DFT results

## amorphous InGaZnO4 quenched at 270 K/ps, O atom (bonded to 3 In and 1 Zn; 2.78 Å from the defect) at an O vacancy (charge 0; the missing O was bonded to 2 In and 2 Zn; nearest metals In at 1.4 Å, Zn at 2.0 Å, Zn at 2.0 Å, Zn at 3.3 Å and Ga at 3.3 Å)
LAK on r2SCAN geometries results
remark: such values missed their lab check; a learned potential made the glass; the structure isn't a minimum in HSE06; includes a lasting rearrangement of the glass
¹⁷O quadrupolar coupling constant C_Q: -2.89 MHz